atomic O on the Al-terminated Al3Ta(110) surface (the most weakly bound atom of an adsorbed layer of 10.0 O atoms/nm² (7 per cell), with the others left on the surface, most stable site) was studied in rev-vdW-DF2 (remark: metastable, as a structure with one of the layer's atoms under the surface lies lower), where its largest shift in a host atom's position caused by all oxygen atoms in the cell equals 0.69 angstrom and its energy needed to deform the host lattice to accommodate all O atoms in the cell equals 2.39 eV.

Within rev-vdW-DF2, subsurface interstitial C under the Ru(10-10) surface (1.4 C atoms/nm², most stable site up to 2.15 Å deep) is found to have a Δr_max (host atoms) of 0.91 angstrom and a host deformation energy of 1.81 eV.

Within rev-vdW-DF2, the transition state for F diffusion into Si-terminated CoSi2(111) (2.0 F atoms/nm², between its most stable site up to 2.58 Å deep and that 2.58 to 5.16 Å deep) is found to have a Δr_max (host atoms) of 0.78 angstrom and a host deformation energy of 2.72 eV.

the transition state for B diffusion into Al/Sc-terminated Al3Sc(111) (1.1 B atoms/nm², between its most stable site on the surface and that up to 2.15 Å deep) was studied in rev-vdW-DF2, where its Δr_max (host atoms) equals 1.27 angstrom and its host deformation energy equals 1.09 eV.

Within rev-vdW-DF2, the transition state for diffusion of B into the Si-terminated C54-TiSi2(111) surface (axes a < b < c, 1.5 B atoms/nm², between its most stable site up to 2.15 Å deep and that 2.15 to 4.3 Å deep) (remark: the clean surface is partly reconstructed) is found to have a Δr_max (host atoms) of 0.64 angstrom and a host deformation energy of 1.41 eV.

the transition state for C diffusion into Si-terminated Mo3Si(110) (1.5 C atoms/nm², between its most stable site on the surface and that up to 2.15 Å deep) was studied in rev-vdW-DF2, where its Δr_max (host atoms) equals 0.89 angstrom and its host deformation energy equals 1.63 eV.

N absorbed interstitially just under the (111) surface of Ir (1.7 N atoms/nm², most stable site 2.15 to 4.3 Å deep) was studied in rev-vdW-DF2, where its Δr_max (host atoms) equals 0.46 angstrom and its host deformation energy equals 1.75 eV.

Within rev-vdW-DF2, N(ads) on the Al (111) facet (2.0 N atoms/nm², most stable site) is found to have a Δr_max (host atoms) of 0.23 angstrom and a host deformation energy of 0.42 eV.

Within rev-vdW-DF2, subsurface interstitial F under the Cu(111) surface (2.0 F atoms/nm², most stable site 2.15 to 4.3 Å deep) is found to have a Δr_max (host atoms) of 0.74 angstrom and a host deformation energy of 1.73 eV.

Within rev-vdW-DF2, the transition state for diffusion of O into the Ni/Si-terminated NiSi(111) surface (axes b < a < c, 1.3 O atoms/nm², between its most stable site up to 2.15 Å deep and that 2.15 to 4.3 Å deep) (remark: the saddle leads to a state with a displaced host atom) is found to have a Δr_max (host atoms) of 1.64 angstrom and a host deformation energy of 2.71 eV.

Within rev-vdW-DF2, O absorbed interstitially just under the (111) surface of Pt (2.1 O atoms/nm², most stable site 2.15 to 4.3 Å deep) is found to have a Δr_max (host atoms) of 0.35 angstrom and a host deformation energy of 1.70 eV.

subsurface interstitial O under the Al-terminated γ-TiAl(110) surface (indices of the four-atom cell, 1.5 O atoms/nm², most stable site 2.15 to 5 Å deep) was studied in rev-vdW-DF2, where its Δr_max (host atoms) equals 0.21 angstrom and its host deformation energy equals 0.40 eV.

Within rev-vdW-DF2, S absorbed interstitially just beneath the NiAl(110) surface with Al/Ni termination (1.4 S atoms/nm², most stable site 2.15 to 4.3 Å deep) (remark: a whole plane shifted sideways, so it may depend on the slab's size; metastable, as a structure with a displaced host atom lies lower) is found to have a Δr_max (host atoms) of 1.26 angstrom and a host deformation energy of 3.53 eV.

Within rev-vdW-DF2, subsurface interstitial O under the ferromagnetic Ni(111) surface (2.1 O atoms/nm², most stable site up to 2.15 Å deep) is found to have a Δr_max (host atoms) of 0.30 angstrom and a host deformation energy of 0.96 eV.

Within rev-vdW-DF2, the activated complex for boron diffusion into the (111) face of rhodium (1.8 B atoms/nm², between its most stable site on the surface and that up to 2.15 Å deep) is found to have a Δr_max (host atoms) of 1.11 angstrom and a host deformation energy of 1.94 eV.

atomic H on the Si-terminated tetragonal MoSi2(112) surface (the most weakly bound atom of an adsorbed layer of 9.7 H atoms/nm² (8 per cell), with the others left on the surface, most stable site) was studied in rev-vdW-DF2, where its largest shift in a host atom's position caused by all hydrogen atoms in the cell equals 0.61 angstrom and its energy needed to deform the host lattice to accommodate all H atoms in the cell equals 0.40 eV.

Within rev-vdW-DF2, O absorbed interstitially just under the (110) surface of Ta (1.6 O atoms/nm², most stable site 2.15 to 4.3 Å deep) is found to have a Δr_max (host atoms) of 0.48 angstrom and a host deformation energy of 0.98 eV.